Simulation summary

Within ωB97X-D3(BJ), gaseous InH2(SiMe3) (name: dihydrido(trimethylsilyl)indium) is found to have a zero point energy (ZPE) of 3.359 eV.

Within harmonic transition-state theory on RPBE//rev-vdW-DF2, the reaction Rh(cod)(Cp)* + O* → Rh(cyclo[CH2CH2CHCHCH2CHCHCH])(Cp)* + OH* on Rh(111) (cod: 1,5-cyclooctadiene) (remark: DFT didn't follow the whole path) is found to have a log₁₀(k$_{1}$/s⁻¹), forward step, per site with θ = 1 for each adsorbed reactant, T = 200 °C of -3.7, a log₁₀(k$_{1}$/s⁻¹), forward step, per site with θ = 1 for each adsorbed reactant, T = 300 °C of -0.9 and a log₁₀(k$_{1}$/s⁻¹), forward step, per site with θ = 1 for each adsorbed reactant, T = 400 °C of 1.2.

A complex of silicon-site carbon and an interstitial hydrogen atom in α-quartz SiO$_{2}$ (P3$_{2}$21, #154) (most stable configuration of each charge state) was studied in DD-r2SCAN (remark: not checked against measurements), where its charge-state transition level (+1/-1) referenced to the VBM equals 6.72 eV, its rate of change with pressure of E$_{T}$ − E$_{V}$ for the (+1/-1) level equals 46 meV/GPa and its rate of change with pressure of E$_{C}$ − E$_{T}$ for the (+1/-1) level equals 83 meV/GPa.

gaseous GaBr3(NCMe) (name: (acetonitrile)tribromogallium) was studied in ωB97X-D3(BJ), where its Hirshfeld charge on Ga equals 0.37 e, its Hirshfeld charge per Br atom equals -0.22 e and its Hirshfeld charge on the acetonitrile ligand equals 0.30 e.

Au on Si's site next to In on Si's site in diamond cubic Si (Fd-3m) (net spin 2 μB at charge 0 and 1 μB at charge -1) was studied in r2SCAN (remark: the spin is unsure; a lower electronic state was found; such values missed their lab check), where its relaxation energy in charge state 0, from the equilibrium geometry of charge state -1 equals 0.11 eV, its Huang–Rhys factor in charge state 0, starting from the geometry of charge state -1 equals 7.7, its accepting-mode phonon energy ħΩ for charge state 0, along the 0/-1 configuration coordinate equals 14 meV, its relaxation energy in charge state -1, from the equilibrium geometry of charge state 0 equals 0.08 eV, its Huang–Rhys factor in charge state -1, starting from the geometry of charge state 0 equals 6.1 and its accepting-mode phonon energy ħΩ for charge state -1, along the 0/-1 configuration coordinate equals 14 meV.

Within ωB97M-V//ωB97X-D3(BJ), the gas-phase dissociation AuCl(PMe3) → AuCl + PMe3 (remark: not checked against measurements) is found to have a bond cleavage energy at 0 K of 2.98 eV.

gaseous MoCl(NCMe) (name: (acetonitrile)chloromolybdenum) was studied in binary-encounter-Bethe (BEB) theory on Hartree-Fock orbitals with an ωB97M-V threshold (remark: not checked against measurements; Hartree-Fock's electronic state may differ from DFT's; a ground state's spin is unsure), where its total electron impact ionisation cross-section at 50 eV equals 14.9 Å², its total electron impact ionisation cross-section at 70 eV equals 15.5 Å², its total electron impact ionisation cross-section at 100 eV equals 14.9 Å², its total electron impact ionisation cross-section at 200 eV equals 11.7 Å², its total electron impact ionisation cross-section at 500 eV equals 6.81 Å² and its total electron impact ionisation cross-section at 1000 eV equals 4.12 Å².

Within r2SCAN, an In atom (with a share of the trapped electrons; neighbours O at 2.12, 2.23 and 2.30 Å; nearest metal In at 2.99 Å; 3.58 Å from the defect) at an O vacancy holding one H (charge -1; as H on metal; the missing O was bonded to 1 In, 1 Ga and 2 Zn; nearest metals Ga at 1.7 Å, Zn at 2.1 Å, In at 2.5 Å, Zn at 2.9 Å and Zn at 3.5 Å) in amorphous InGaZnO_x (In/Ga/Zn molar ratio 4/2/3) (remark: such values missed their lab check, which had only other elements; a learned potential made the glass; it may ionize in a larger cell; metals trap two of the electrons, and in HSE06 such forms are almost never as stable as charge +1) is found to have a ¹¹⁵In quadrupolar coupling constant C_Q of 297 MHz and an asymmetry parameter of the nuclear quadrupole interaction of 0.11.